Computed values

Compound; Symmetry; Theory; Formation enthalpy [eV per atom]
BaCr2O4; No. 11; r²SCAN+rVV10; -2.66